Computed values

Q: What does DFT-r2SCAN give for WFe2 (space group P6_3/mmc)?
A: The density of states within about 0.4 eV of the Fermi level is 0.920 states/eV per atom, the spin polarisation near the Fermi level is -5.78 % and the largest spin moment on one atom is 2.468 μB.

Task: estimate the DFT-r2SCAN result for ordered Zr0.5Ti0.5N (space group R-3m).
Answer: density of states within about 0.4 eV of the Fermi level 0.361 states/eV per atom

Task: estimate the DFT-PBE result for RuBiO3 (space group R3c) (remark: doubtful).
Answer: density of states within about 0.4 eV of the Fermi level 0.569 states/eV per atom

Task: estimate the DFT-PBEsol result for Pt replacing Fe in CsCl-type FeTi (1-in-16 replacement) (remark: doubtful).
Answer: density of states within about 0.4 eV of the Fermi level 0.520 states/eV per atom

Task: estimate the DFT-r2SCAN result for an In substitutional in hcp aluminium (space group P6_3/mmc) (x_In = 1.39%) (remark: doubtful).
Answer: density of states within about 0.4 eV of the Fermi level 0.461 states/eV per atom

Q: What does DFT-PBE give for a two-dimensional crystal of WNbS4?
A: The density of states within about 0.4 eV of the Fermi level is 0.434 states/eV per atom.

Task: estimate the DFT-PBE result for a neutral N interstitial in L11 CuPt (space group R-3m) (calculated in a cell of 32 atoms).
Answer: density of states within about 0.4 eV of the Fermi level 0.518 states/eV per atom

Q: What does DFT-PBEsol give for a neutral C vacancy (site 4 of 6) in NbSiC2 (space group P3m1) (48-atom cell)?
A: The density of states within about 0.4 eV of the Fermi level is 0.349 states/eV per atom.

Q: What does DFT-PBEsol give for Pb replacing Mg in ScMg3 (space group Pm-3m) (1-in-24 replacement)?
A: The density of states within about 0.4 eV of the Fermi level is 0.820 states/eV per atom.

Q: What does DFT-PBE give for ordered Al3Si0.5Ge0.5 (space group P-6m2)?
A: The density of states within about 0.4 eV of the Fermi level is 0.445 states/eV per atom, the highest zone-centre vibration of the computed cell is 314.4 cm⁻¹ and the energy of mixing from Al3Ge and Al3Si in the P63/mmc structure is 4.399 meV/atom.

Q: What does DFT-r2SCAN give for ordered Si0.5Sn0.5 (space group Ama2)?
A: The density of states within about 0.4 eV of the Fermi level is 0.356 states/eV per atom.

Q: What does AM05 give for Ti6NbTaSi8 (space group Fmmm)?
A: The density of states within about 0.4 eV of the Fermi level is 0.617 states/eV per atom.

Q: What does rev-vdW-DF2 give for Zn replacing Ge in WGeSi (space group I4mm) (1-in-9 replacement)?
A: The density of states within about 0.4 eV of the Fermi level is 0.254 states/eV per atom.

Q: What does DFT (LDA) give for PbTaSeS (space group P31m) (remark: doubtful)?
A: The density of states within about 0.4 eV of the Fermi level is 0.318 states/eV per atom.

Task: estimate the DFT-r2SCAN result for palladium disulfide (PdS2) (space group Pbca).
Answer: density of states within about 0.4 eV of the Fermi level 0.181 states/eV per atom

Q: What does SCAN give for Bi2SnMg (space group R3m)?
A: The density of states within about 0.4 eV of the Fermi level is 0.249 states/eV per atom.